Calculated properties

[r2SCAN meta-GGA] Hf2Nb3Si4 (P2_1/c): smallest silicon–silicon separation d_min = 2.41 angstrom, shortest Nb–Si distance = 2.54 angstrom, shortest Hf–Si distance = 2.72 angstrom
[r2SCAN meta-GGA] Pd7Sb2Zn (I4/mmm): shortest Pd–Sb distance = 2.64 angstrom, smallest palladium–palladium separation d_min = 2.74 angstrom, shortest Pd–Zn distance = 2.74 angstrom
[r2SCAN+U] cubic perovskite Cl3KMn: shortest Mn–Cl distance = 2.51 angstrom, shortest K–Cl distance = 3.55 angstrom
[r2SCAN meta-GGA] Br2CaH2 (P-1): smallest hydrogen–hydrogen separation d_min = 0.75 angstrom, shortest Ca–H distance = 2.53 angstrom, shortest H–Br distance = 2.66 angstrom
[r2SCAN+rVV10] As2Ba2Zn (P2_1/c): shortest Zn–As distance = 2.30 angstrom, shortest Ba–As distance = 3.24 angstrom
[r2SCAN+U] Mn4O15Si5 (P-1): shortest Si–O distance = 1.58 angstrom, shortest Mn–O distance = 1.82 angstrom
[r2SCAN meta-GGA] CSe5Ta4 (C2/m): shortest Ta–C distance = 2.09 angstrom, shortest Ta–Se distance = 2.57 angstrom
[r2SCAN meta-GGA] Ga6Pd7Zr4 (Im-3m): shortest Pd–Ga distance = 2.58 angstrom, shortest Zr–Pd distance = 2.92 angstrom
[r2SCAN meta-GGA] FeTaZr2 (P4mm): shortest Ta–Fe distance = 2.61 angstrom, shortest Zr–Fe distance = 2.84 angstrom, shortest Zr–Ta distance = 3.04 angstrom
[r2SCAN+rVV10] HI (C2/c): shortest H–I distance = 1.64 angstrom
[r2SCAN meta-GGA] Ca2Au2Ge (C2/c): shortest Au–Ge distance = 2.68 angstrom, shortest Ca–Au distance = 3.07 angstrom
[r2SCAN meta-GGA] BCaNRh (P4/nmm): shortest B–N distance = 1.38 angstrom, shortest Rh–B distance = 2.25 angstrom, shortest Ca–N distance = 2.39 angstrom